Simulation summary

When an H atom (neighbours Ga at 1.61 Å (which has 3 O); nearest O at 2.77 and 2.77 Å) at an O vacancy holding one H (charge 0; as H on metal; the missing O was bonded to 2 In and 1 Ga; nearest metals Ga at 1.9 Å, In at 2.3 Å, In at 2.4 Å, In at 2.9 Å and Ga at 3.2 Å) in amorphous InGaZnO4 with a low mass density of 5.24 g cm⁻³ is calculated with LAK on r²SCAN geometries (remark: a learned potential made the glass; this form is never the stable one in HSE06), the integrated s spin density within the atom's PAW sphere is 0.010 electrons.
We ran HSE06 on r²SCAN geometries on a Zn atom (neighbours O at 1.93 and 1.93 Å; H at 1.66 Å; nearest metal Zn at 2.58 Å; 1.64 Å from the defect) at an O vacancy holding one H (charge 0; as H on metal; the missing O was bonded to 1 In and 3 Zn; nearest metals Zn at 1.6 Å, In at 2.1 Å, Zn at 2.1 Å, Zn at 2.1 Å and Zn at 3.1 Å) in amorphous InZnO_x (In/Zn = 1/3) (remark: a learned potential made the glass; it may ionize in a larger cell; this form is never the stable one in HSE06) and found that its integrated s spin density within the atom's PAW sphere is 0.026 electrons, its l = 1 projected spin population in the atom's PAW augmentation sphere is 0.045 electrons and its n_d↑ − n_d↓ in the atom's PAW sphere is 0.010 electrons.
When an In atom (neighbours O at 2.05, 2.16, 2.22 and 2.44 Å; nearest metal In at 3.11 Å; 1.83 Å from the defect) with the most spin in its sphere at an O vacancy with one H 2.4 Å away (charge 0; as H on metal; the missing O was bonded to 1 In and 2 Ga; the metals nearest to the vacant site are In at 1.8 Å, In at 2.4 Å, Ga at 2.6 Å, Zn at 3.0 Å and Ga at 3.5 Å) in amorphous phase of In-Ga-Zn-O with 2:1:1 cation stoichiometry is calculated with HSE06 on r²SCAN geometries (remark: a learned potential made the glass; this form is never the stable one in HSE06), the integrated s spin density within the atom's PAW sphere is 0.201 electrons, the l = 1 projected spin population in the atom's PAW augmentation sphere is 0.097 electrons and the n_d↑ − n_d↓ in the atom's PAW sphere is 0.002 electrons.
When a Ga atom (neighbours O at 1.95, 1.96, 1.99 and 2.02 Å; nearest metal Ga at 2.99 Å; 1.83 Å from the defect) with the most spin in its sphere at an O vacancy holding one H (charge 0; as H on metal; the missing O was bonded to 3 Ga; nearest metals Ga at 1.8 Å, Ga at 2.1 Å, Ga at 2.1 Å, In at 3.2 Å and Ga at 3.4 Å) in amorphous InGaO_x (In/Ga = 1/5) is calculated with HSE06 on r²SCAN geometries (remark: a learned potential made the glass; it may ionize in a larger cell; this form is never the stable one in HSE06), the integrated s spin density within the atom's PAW sphere is 0.100 electrons, the l = 1 projected spin population in the atom's PAW augmentation sphere is 0.070 electrons and the n_d↑ − n_d↓ in the atom's PAW sphere is 0.015 electrons.
We ran HSE06 on r²SCAN geometries on an O atom (neighbours Ga at 1.85 Å (which has 3 O), Zn at 2.02 Å (6 O), Zn at 2.17 Å (4 O), In at 2.25 Å (5 O); 2.42 Å from the defect) at an O vacancy with one H 2.8 Å away (charge 0; as H on metal; the missing O was bonded to 2 In, 1 Ga and 1 Zn; the metals nearest to the vacant site are In at 1.2 Å, Zn at 1.9 Å, Ga at 2.5 Å, In at 3.2 Å and Zn at 3.4 Å) in amorphous phase of In-Ga-Zn-O with 1:3:6 cation stoichiometry (remark: a learned potential made the glass; it may ionize in a larger cell; this form is never the stable one in HSE06) and found that its integrated s spin density within the atom's PAW sphere is 0.006 electrons and its l = 1 projected spin population in the atom's PAW augmentation sphere is 0.037 electrons.
We ran r2SCAN meta-GGA on a Ga atom (neighbours O at 1.83, 1.86, 1.87 and 1.90 Å; nearest metal In at 3.12 Å; 5.82 Å from the defect) at an O vacancy holding one H (charge 0; as H on metal; the missing O was bonded to 1 In and 2 Ga; nearest metals Ga at 1.8 Å, In at 2.1 Å, Ga at 2.8 Å, In at 3.5 Å and Ga at 3.7 Å) in amorphous In-Ga oxide (In:Ga = 1:1) (remark: a learned potential made the glass; it may ionize in a larger cell; this form is never the stable one in HSE06) and found that its integrated s spin density within the atom's PAW sphere is 0.006 electrons, its l = 1 projected spin population in the atom's PAW augmentation sphere is 0.003 electrons and its n_d↑ − n_d↓ in the atom's PAW sphere is 0.000 electrons.
When a Ga atom (neighbours O at 1.83, 1.84, 1.86 and 1.95 Å; nearest metal Zn at 2.77 Å; 4.62 Å from the defect) at an O vacancy holding one H (charge 0; as H on metal; the missing O was bonded to 1 Ga and 2 Zn; nearest metals Ga at 1.7 Å, Zn at 2.0 Å, Zn at 2.1 Å, Ga at 2.9 Å and Zn at 3.3 Å) in amorphous Ga-Zn oxide (Ga:Zn = 1:1) is calculated with LAK on r²SCAN geometries (remark: a learned potential made the glass; it may ionize in a larger cell; this form is never the stable one in HSE06), the integrated s spin density within the atom's PAW sphere is 0.004 electrons, the l = 1 projected spin population in the atom's PAW augmentation sphere is 0.002 electrons and the n_d↑ − n_d↓ in the atom's PAW sphere is 0.000 electrons.
We ran HSE06 on r²SCAN geometries on a Zn atom (neighbours O at 1.87, 1.99, 2.02 and 2.03 Å; nearest metal Zn at 2.95 Å; 4.84 Å from the defect) at an O vacancy with one H 3.1 Å away (charge 0; as H on metal; the missing O was bonded to 2 Ga and 1 Zn; the metals nearest to the vacant site are In at 1.9 Å, Zn at 2.2 Å, Ga at 2.7 Å, In at 3.0 Å and Ga at 3.1 Å) in amorphous phase of In-Ga-Zn-O with 1:1:2 cation stoichiometry (remark: a learned potential made the glass; it may ionize in a larger cell; this form is never the stable one in HSE06) and found that its integrated s spin density within the atom's PAW sphere is 0.004 electrons, its l = 1 projected spin population in the atom's PAW augmentation sphere is 0.004 electrons and its n_d↑ − n_d↓ in the atom's PAW sphere is 0.002 electrons.